Calculated properties

Task: estimate the transition-state theory on r2SCAN+rVV10 result for the reaction MoO2Cl2 → MoO2Cl* + Cl* at a full inhibitor layer of butanethiol (bound by BuSH → C4H9S* + ½ H2; 5.7 per nm²) on Ru(0001)-(2×2)-O (0.25 ML, hcp sites) (1.76 nm² supercell, gas pressure 10 Pa) (remark: not checked against measurements; from a constrained structure, not a true saddle; the inhibitors move aside, over an unknown barrier; the product can fall back, so it assumes a further step that takes 1 s; the top may be a constrained point on the way into the layer; with estimated vibrations).
Answer: log10 of the net rate per site in s⁻¹, ignoring competing reactions (250 °C) -18.0, log10 of the net rate per site in s⁻¹, ignoring competing reactions (400 °C) -17.0 and log10 of the net rate per site in s⁻¹, ignoring competing reactions (550 °C) -16.3

Task: estimate the transition-state theory on rev-vdW-DF2//r2SCAN+rVV10 result for the reaction O-H* + Hf(OiPr)4 → O-Hf(OiPr)3* + iPrOH (Hf(OiPr)4 = tetraisopropoxohafnium) on amorphous HfO₂ film surface with an areal OH density of 6.7/nm² (2.39 nm² supercell, gas pressure 10 Pa) (remark: this method missed its lab check on sticking probabilities; one patch of a glass that a learned potential made).
Answer: log10 of the net rate per site in s⁻¹, ignoring competing reactions (150 °C) 1.6, log10 of the net rate per site in s⁻¹, ignoring competing reactions (250 °C) 3.9, log10 of the net rate per site in s⁻¹, ignoring competing reactions (350 °C) 4.0 and log10 of the net rate per site in s⁻¹, ignoring competing reactions (450 °C) 4.0